Task: estimate the r2SCAN result for IrSe2 (Pnma).
Answer: clamped-ion dielectric permittivity ε(∞) 17.7, ionic permittivity 1.93, optical index n 4.21, birefringence magnitude 0.457, reflectivity below the band gap 0.380 and electronic dipole polarizability 12.0 Å³ per formula unit

Task: estimate the r2SCAN result for BaGe2O5 (Cmce).
Answer: clamped-ion dielectric permittivity ε(∞) 3.77, ionic permittivity 9.69, optical index n 1.94, birefringence magnitude 0.088, reflectivity below the band gap 0.102 and electronic dipole polarizability 11.3 Å³ per formula unit

Task: estimate the r2SCAN result for HgCd2O3 (R-3m).
Answer: clamped-ion dielectric permittivity ε(∞) 5.72, ionic permittivity 6.34, optical index n 2.39, birefringence magnitude 0.199, reflectivity below the band gap 0.168 and electronic dipole polarizability 13.2 Å³ per formula unit

Q: What does HSE06 give for SrInGaF6 (P312)?
A: The clamped-ion dielectric permittivity ε(∞) is 2.33, the optical index n is 1.53, the birefringence magnitude is 0.017, the reflectivity below the band gap is 0.043 and the electronic dipole polarizability is 12.0 Å³ per formula unit.

Q: What does HSE06 give for Cu2MgSiTe4 (I-42m)?
A: The clamped-ion dielectric permittivity ε(∞) is 8.13, the optical index n is 2.85, the birefringence magnitude is 0.131, the reflectivity below the band gap is 0.231 and the electronic dipole polarizability is 36.8 Å³ per formula unit.

Task: estimate the r2SCAN+U and HSE06 result for Zn3MnFe8O16 (P-4m2).
Answer: clamped-ion dielectric permittivity ε(∞) 4.90, ionic permittivity 10.6, optical index n 2.21, birefringence magnitude 0.012, reflectivity below the band gap 0.143 and electronic dipole polarizability 41.0 Å³ per formula unit

Task: estimate the HSE06 result for Cu3VSeS3 (R3m).
Answer: clamped-ion dielectric permittivity ε(∞) 6.18, optical index n 2.49, birefringence magnitude 0.028, reflectivity below the band gap 0.182 and electronic dipole polarizability 24.2 Å³ per formula unit

Q: What does r2SCAN give for Y2MgPdO6 (P2_1/c)?
A: The clamped-ion dielectric permittivity ε(∞) is 5.22, the ionic permittivity is 10.7, the optical index n is 2.29, the birefringence magnitude is 0.048, the reflectivity below the band gap is 0.153 and the electronic dipole polarizability is 15.9 Å³ per formula unit.

Task: estimate the r2SCAN result for Sr2TaO3N (Cmcm) (remark: has imaginary modes).
Answer: clamped-ion dielectric permittivity ε(∞) 5.05, optical index n 2.25, birefringence magnitude 0.413, reflectivity below the band gap 0.147, electronic dipole polarizability 14.2 Å³ per formula unit and highest infrared-active longitudinal optical mode frequency 1022 cm⁻¹

Q: What does HSE06 give for W2MoSe6 (P3m1)?
A: The clamped-ion dielectric permittivity ε(∞) is 11.2, the optical index n is 3.34, the birefringence magnitude is 1.425, the reflectivity below the band gap is 0.291 and the electronic dipole polarizability is 35.3 Å³ per formula unit.

Q: What does r2SCAN give for CaZnTi2O6 (C2/c)?
A: The clamped-ion dielectric permittivity ε(∞) is 3.83, the ionic permittivity is 8.89, the optical index n is 1.96, the birefringence magnitude is 0.059, the reflectivity below the band gap is 0.105 and the electronic dipole polarizability is 15.8 Å³ per formula unit.

Task: estimate the HSE06 result for TiV(PO4)3 (R3c).
Answer: clamped-ion dielectric permittivity ε(∞) 3.96, optical index n 1.99, birefringence magnitude 0.083, reflectivity below the band gap 0.110 and electronic dipole polarizability 26.4 Å³ per formula unit

Task: estimate the HSE06 result for VO(S2O7)(SO4) (P-1).
Answer: clamped-ion dielectric permittivity ε(∞) 3.89, optical index n 1.97, birefringence magnitude 0.577, reflectivity below the band gap 0.107 and electronic dipole polarizability 23.6 Å³ per formula unit

Q: What does HSE06 give for MnTiSb2O8 (Cmmm)?
A: The clamped-ion dielectric permittivity ε(∞) is 4.59, the optical index n is 2.14, the birefringence magnitude is 0.169, the reflectivity below the band gap is 0.132 and the electronic dipole polarizability is 17.9 Å³ per formula unit.

Task: estimate the HSE06 result for stannite Cu2MnGeTe4.
Answer: clamped-ion dielectric permittivity ε(∞) 10.3, optical index n 3.21, birefringence magnitude 0.186, reflectivity below the band gap 0.275 and electronic dipole polarizability 39.6 Å³ per formula unit

Q: What does HSE06 give for Ag2BeSnS4 (I-42m)?
A: The clamped-ion dielectric permittivity ε(∞) is 5.97, the optical index n is 2.44, the birefringence magnitude is 0.062, the reflectivity below the band gap is 0.176 and the electronic dipole polarizability is 25.2 Å³ per formula unit.

Q: What does HSE06 give for AlAsS4 (I222)?
A: The clamped-ion dielectric permittivity ε(∞) is 4.11, the optical index n is 2.03, the birefringence magnitude is 0.351, the reflectivity below the band gap is 0.115 and the electronic dipole polarizability is 18.7 Å³ per formula unit.

Q: What does HSE06 give for YScO2S (P4mm)?
A: The clamped-ion dielectric permittivity ε(∞) is 4.32, the optical index n is 2.08, the birefringence magnitude is 0.028, the reflectivity below the band gap is 0.123 and the electronic dipole polarizability is 10.7 Å³ per formula unit.

Task: estimate the r2SCAN result for AuIrS2 (P6_3/mmc).
Answer: clamped-ion dielectric permittivity ε(∞) 10.8, ionic permittivity 0.27, optical index n 3.29, birefringence magnitude 0.185, reflectivity below the band gap 0.285 and electronic dipole polarizability 14.1 Å³ per formula unit

Q: What does HSE06 give for Ba2NiIrO6 (Fm-3m)?
A: The clamped-ion dielectric permittivity ε(∞) is 5.85, the optical index n is 2.42, the birefringence magnitude is 0.000, the reflectivity below the band gap is 0.172 and the electronic dipole polarizability is 19.3 Å³ per formula unit.

Task: estimate the HSE06 result for BiN2F3 (P2_1/m).
Answer: clamped-ion dielectric permittivity ε(∞) 2.32, optical index n 1.52, birefringence magnitude 0.157, reflectivity below the band gap 0.043 and electronic dipole polarizability 7.67 Å³ per formula unit

Q: What does HSE06 give for Sr3P2O2S6 (P-3m1)?
A: The clamped-ion dielectric permittivity ε(∞) is 3.92, the optical index n is 1.98, the birefringence magnitude is 0.135, the reflectivity below the band gap is 0.108 and the electronic dipole polarizability is 34.6 Å³ per formula unit.

Task: estimate the HSE06 result for CaV2O6 (C2/m).
Answer: clamped-ion dielectric permittivity ε(∞) 4.29, optical index n 2.07, birefringence magnitude 0.285, reflectivity below the band gap 0.122 and electronic dipole polarizability 13.8 Å³ per formula unit

Q: What does r2SCAN and r2SCAN+rVV10 give for KTlCl4 (I4_1/a)?
A: The clamped-ion dielectric permittivity ε(∞) is 2.99, the ionic permittivity is 5.44, the optical index n is 1.73, the birefringence magnitude is 0.016, the reflectivity below the band gap is 0.072 and the electronic dipole polarizability is 16.8 Å³ per formula unit.